Calculated properties

MgSc2HfO6 (R-3) was studied in WC (remark: doubtful: it includes the strain energy of another functional's geometry), where its enthalpy of formation equals -3.4 eV/atom.
Within TASK, Zn2AsI (I-42d) is found to have a conduction-band effective mass of 0.18 m₀.
Within LDA, tetragonal Cu2HgI4 (-1.5% uniaxial strain parallel to [001]) is found to have a total energy per atom referenced to zero strain of 0.372 meV/atom and an axial stress under uniaxial loading (tensile positive) of -0.255 GPa.
KNaLi2Be4Sb2P2 (Cm) was studied in PET-OMAD-S (machine-learned potential) (remark: doubtful: the cell and its end members may not have kept one structure), where its enthalpy of mixing ΔH_mix from the C2/m end members KNaLi2Be4P4 and KNaLi2Be4Sb4 equals 22.38 meV/atom.
HfZrMoNi (P4mm) was studied in PBEsol, where its volume equals 17 Å^3/atom.
ZnBe4Se2Te3 (I-4m2) was studied in LDA, where its conduction-band effective mass equals 0.28 m₀.
Within EAM (force field), Co2Ni3Ag (P4/mmm) is found to have a volume of 12 Å^3/atom.
Within r2SCAN+rVV10, CoPt8 (I4/mmm) is found to have a volume of 15 Å^3/atom.
W4TaN5 (P-6m2) was studied in HSE06, where its density of states N(E) averaged over approximately EF ± 0.2 eV equals 0.340 states/eV per atom.
Cu2CdPbS2Se2 (Fmm2) (fixed Cu2CdVS2Se2 cell) was studied in r²SCAN, where its density of states N(E) averaged over approximately EF ± 0.2 eV equals 0.103 states/eV per atom.
CdMg3O4 (Cmmm) was studied in r²SCAN, where its enthalpy of formation equals -2.5 eV/atom.
γ-Si3N4 (Fd-3m) ((111) biaxial strain, ε = +2%) was studied in non-SCC DFTB (tight binding), where its lowest q = 0 optical phonon frequency ν_opt (minus sign if imaginary) equals -446.8 cm-1.
NiCuAs (P4/nmm) was studied in r²SCAN, where its enthalpy of formation equals -0.1 eV/atom.
Within LDA, AuAlSeS (Pma2) is found to have an enthalpy of formation of -0.6 eV/atom.
Within r2SCAN+rVV10, Hf2GeSiO8 (C2/m) is found to have an enthalpy of formation of -3.0 eV/atom.
Nb2SSe3 (P3m1) was studied in r2SCAN+D3(BJ), where its lattice parameter along the a axis equals 3.428 Å, its unit-cell edge length c equals 12.47 Å, its calculated density equals 5.953 g/cm^3 and its mean nearest-neighbour distance equals 2.555 Å.